Simulation summary

DFT (PBE) predicts that WGeSi (100) [I4mm] (4.9 Å slab) has a density of states within about 0.2 eV of the Fermi energy of 0.484 states/eV per atom. DFT (PBE) predicts that β-MoGe2 (110) [I4/mmm] (9.4 Å slab) has a density of states within about 0.2 eV of the Fermi energy of 0.663 states/eV per atom.